Calculated properties

Within RPBE, a near-interface C dangling bond backed by three Si, SiO2 on 4H-SiC(1-100) (1.2 Å into the 4H-SiC from interface 2, total charge 0, reaction: C• + H2 → C-H + H) (remark: one path at one site in one model; the same calculation in HSE06 missed its lab check) is found to have a formation energy of the initial state from the neutral dangling bond and gas-phase H2 of 0.04 eV, a TS energy referenced to the separated reactants, neutral dangling bond and gas-phase H2 of 1.06 eV, an energy of the final state with respect to the neutral dangling bond plus free H2 of 0.49 eV and a reaction energy referenced to isolated reactants, with the products fully separated of 0.39 eV.